bare Cu(111), reaction [C6H6N]* + Hf(MeCp)2Me2 → Me* + [C6H6N]Hf(MeCp)2Me (Hf(MeCp)2Me2 = dimethylbis(methylcyclopentadienyl)hafnium) at a full inhibitor layer of aniline (bound by aniline → C6H6N* + ½ H2; 5.4 per nm²), 1.48 nm² cell by r2SCAN+rVV10 (remark: a surface atom is drawn up, over an unknown barrier; an inhibitor lifts off the surface, over an unknown barrier; an unconfirmed saddle) -> reacting Hf-N distance at the transition state 3.19 Å, reacting Hf-C distance at the transition state 3.25 Å, reacting C-Cu distance at the transition state 1.89 Å, reacting N-Cu distance at the transition state 1.83 Å